DFT results

InFeF6 (#2), -1.5% uniaxial strain along [11-20] / SevenNet-l3i5 (machine-learned potential) / highest Gamma-point phonon wavenumber of the calculated cell 606.3 cm^-1 / energy relative to the unstrained structure 0.282 meV/atom / σ (uniaxial, tension positive) -0.397 GPa
BaIn2TeSe3 (#5) / MACE-MPA-0 (machine-learned potential) / highest Gamma-point phonon wavenumber of the calculated cell 215.8 cm^-1 / alloy formation enthalpy from the I422 parent compounds BaIn2Te4 and BaIn2Se4 13.48 meV/atom
scheelite strontium tungstate / r2SCAN meta-GGA / highest Gamma-point phonon wavenumber of the calculated cell 933.1 cm^-1
Ca2MnN2 (C2/m) / MACE-MPA-0 (machine-learned potential) (remark: not the ground state) / highest Gamma-point phonon wavenumber of the calculated cell 563.2 cm^-1
NiPd3In8 (#221) / r2SCAN meta-GGA / highest Gamma-point phonon wavenumber of the calculated cell 179.4 cm^-1 / alloy formation enthalpy from the Fm-3m parent compounds PdIn2 and NiIn2 1.193 meV/atom
Mg2Al3GaO8 (R-3m) / HSE06 hybrid DFT / highest Gamma-point phonon wavenumber of the calculated cell 755.4 cm^-1 / alloy formation enthalpy from the Fd-3m parent compounds MgAl2O4 and MgGa2O4 5.558 meV/atom
Ta4Nb4NiPd3 (#107) / r2SCAN meta-GGA (remark: doubtful: the k-mesh, or the interpolation on it, may be too coarse) / highest Gamma-point phonon wavenumber of the calculated cell 254.1 cm^-1
CsK2H6N3 (#8) / PET-OMat-S (machine-learned potential) / highest Gamma-point phonon wavenumber of the calculated cell 3371 cm^-1
RaCaBr4 (#12) / DFT (PBEsol) / highest Gamma-point phonon wavenumber of the calculated cell 170.5 cm^-1
AgNCS (#11) / rVV10 / highest Gamma-point phonon wavenumber of the calculated cell 2032 cm^-1
NiGe (Pm-3m) / PET-OMat-S (machine-learned potential) / highest Gamma-point phonon wavenumber of the calculated cell 191.1 cm^-1
B3 beryllium sulfide / r2SCAN meta-GGA / highest Gamma-point phonon wavenumber of the calculated cell 660.6 cm^-1
Mg2Zn2S3Se (Cmm2) / PET-OMAD-S (machine-learned potential) / highest Gamma-point phonon wavenumber of the calculated cell 342.6 cm^-1
CaSO2 (#41) / Hartree-Fock / highest Gamma-point phonon wavenumber of the calculated cell 973.0 cm^-1
zinc-blende ZnO / PET-OMat-S (machine-learned potential) / highest Gamma-point phonon wavenumber of the calculated cell 516.4 cm^-1
Cd4SnSiO8 (#10) / r2SCAN meta-GGA / highest Gamma-point phonon wavenumber of the calculated cell 792.8 cm^-1
Cs2PbClI2Br3 (#42) / PET-OMat-S (machine-learned potential) / highest Gamma-point phonon wavenumber of the calculated cell 208.8 cm^-1
Tl2GeCl5Br (#107) / HSE06 hybrid DFT / highest Gamma-point phonon wavenumber of the calculated cell 310.4 cm^-1
NaAlHfPbO6 (#146) / r2SCAN meta-GGA / highest Gamma-point phonon wavenumber of the calculated cell 733.0 cm^-1 / alloy formation enthalpy from the R3 parent compounds NaAlPb2O6 and NaAlHf2O6 6.948 meV/atom
In2Sn2BiSb (#115) / HSE06 hybrid DFT (remark: doubtful: the cells may differ in a second way, such as a distortion that only some of them made, so their differences needn't come from the stated change) / highest Gamma-point phonon wavenumber of the calculated cell 107.8 cm^-1
In2BrCl (#6) / DFT (PBEsol) / highest Gamma-point phonon wavenumber of the calculated cell 127.0 cm^-1 / alloy formation enthalpy from the Cmcm parent compounds InCl and InBr 6.533 meV/atom
MgCd2Se2Te (Imm2) / DFT (PBEsol) / highest Gamma-point phonon wavenumber of the calculated cell 278.6 cm^-1
Rh2O3(II)-type gallium oxide / DFT (PBEsol) / highest Gamma-point phonon wavenumber of the calculated cell 707.9 cm^-1
Mg2Hg2TeSe3 (#8) / r2SCAN meta-GGA / highest Gamma-point phonon wavenumber of the calculated cell 287.4 cm^-1 / alloy formation enthalpy from the Cm parent compounds MgHgSe2 and MgHgTe2 10.93 meV/atom
zinc-blende scandium nitride / DFT (PBEsol) / highest Gamma-point phonon wavenumber of the calculated cell 609.9 cm^-1
CsRb3Se2 (P-4m2) / HSE06 hybrid DFT / highest Gamma-point phonon wavenumber of the calculated cell 106.6 cm^-1
K2ThI2Br4 (#12) / PET-OMat-S+D3(BJ) (machine-learned potential) / highest Gamma-point phonon wavenumber of the calculated cell 175.6 cm^-1
SrH4O2Cl2 (C2/m) / DFT-LDA / highest Gamma-point phonon wavenumber of the calculated cell 3354 cm^-1
K5RbAu4BrCl (Imm2) / DFT (PBEsol) / highest Gamma-point phonon wavenumber of the calculated cell 149.7 cm^-1 / alloy formation enthalpy from the I4/mmm parent compounds Rb6Au4BrCl and K6Au4BrCl 1.106 meV/atom
V2O5 (vanadium pentoxide) (#2), at 12 GPa / SevenNet-0 (machine-learned potential) / highest Gamma-point phonon wavenumber of the calculated cell 922.5 cm^-1
BaAgO2 (Cmmm) / MACE-MPA-0 (machine-learned potential) / highest Gamma-point phonon wavenumber of the calculated cell 408.0 cm^-1
Mg2ZnCd3Se4Te2 (Cm) / HSE06 hybrid DFT / highest Gamma-point phonon wavenumber of the calculated cell 306.3 cm^-1 / alloy formation enthalpy from the P3m1 parent compounds MgZn2Se2Te and MgCd2Se2Te 6.577 meV/atom